According to PBE, rhombohedral ordered Ba₀.₅Sr₀.₅TiO₃ (R3m) (remark: doubtful: the cell and its end members may not have kept one structure) has an excess enthalpy over a mechanical mixture of R3m BaTiO₃ and R3m SrTiO₃ of 7.594 meV per atom.